Calculated properties

Formula & Symmetry & Case & Method & Remark & Result & lab value \\
\hline
Sc3RhC4 & C2/m & compare: mixture & PBEsol against the same mixture relaxed again & - & energy above the competing phase assemblage at the GGA-PBEsol level -59 meV atom⁻¹ & - \\
PdSeI2 & P-1 & (001) surface & r2SCAN+rVV10 & - & surface energy per unit area 0.18 J/m² & - \\
Ag$_{2}$HgSiTe$_{4}$ & I$\bar{4}$2m, tetragonal & - & r²SCAN & - & shear elastic modulus 14 GPa; modulus of elasticity 39 GPa & - \\
weinschenkite (YPO$_{4}$·2H$_{2}$O) & - & - & HSE06+D3 & - & computed minimum direct energy gap 7.92 eV; density 3.23 g/cm^3; ΔE vs. competing phases 25 meV atom⁻¹ & density 3.05 g/cm³ (weinschenkite, gypsum type, calculated from X-ray cell, pure artificial material) \\
Fe$_{3}$Zn$_{2}$ & R$\bar{3}$m, rhombohedral & - & r²SCAN & - & density 7.19 g/cm^3; ΔE vs. competing phases 189 meV atom⁻¹; cohesive energy of the solid 3.22 eV atom⁻¹; electronic density of states at the Fermi level N(E$_{F}$) 0.65 per eV per atom & - \\
GdNaO$_{6}$Ti$_{2}$ & Pmn2$_{1}$, orthorhombic & - & r2SCAN+U & the magnetic order is undecided & maximum local magnetic moment 6.87 μ_B; volume magnetization μ$_{0M}$ 0.73 T; energetic preference for ferromagnetism over the lowest-lying alternative ordering 0.0 meV per magnetic atom & - \\
Gd3Ni7B2 & P63/mmc & - & r²SCAN & - & mean atomic volume 13.2 Å³ per atom & - \\
Ga$_{4}$O$_{8}$V & C2/m, monoclinic & - & PBEsol+DMFT at 600 K & - & smaller of the magnetic-ion shares of the valence and conduction band edge states in DMFT, taken as 0 when no gap exists or a wide band sets it 84 % & - \\